r2SCAN predicts that monoclinic ordered Ga0.75Al0.25P0.5Sb0.5 in Cm has an average distance from Sb to its 4 nearest neighbors of 2.604 angstrom.
PBE gives orthorhombic As4BiGa6Sb in Pmn2_1 (2/2 SL) an average distance from Sb to its 4 nearest neighbors of 2.649 angstrom.
PBEsol predicts that monoclinic AlAsBSb in Pm (3/3 SL) has an average distance from Sb to its 4 nearest neighbors of 2.454 angstrom and an average distance from As to its 4 nearest neighbors of 2.308 angstrom.
PBE gives In6N2P2SbAs in P3m1 (2 + 2 superlattice) (remark: doubtful: the k-mesh, or the interpolation on it, may be too coarse) an average distance from Sb to its 4 nearest neighbors of 2.824 angstrom.
PBE gives monoclinic Al2BiIn2P2Sb in Pc (2/2 SL) an average distance from Sb to its 4 nearest neighbors of 2.809 angstrom and an average distance from Bi to its 4 nearest neighbors of 2.907 angstrom.
PBEsol predicts that In2Al2SbAsP2 in Pmm2 (1 + 1 superlattice) has an average distance from Sb to its 4 nearest neighbors of 2.691 angstrom.